Computed values

ScNbSi$_2$ (space group P2/c) by r2SCAN meta-GGA -> volume 16.3 Å³ per atom
CoRuS$_4$ (space group P2$_1$/c) by r2SCAN meta-GGA -> site moments (Co) 1.15 μB, site moments (Ru) -0.09 μB
Tl$_2$NpBr$_2$Cl$_4$ (space group C2/m) by r2SCAN+rVV10 -> net moment 0.00 μB per atom
Mg$_2$MnF$_6$ (space group P4$_2$/mnm) by r2SCAN+U -> net moment 0.56 μB per atom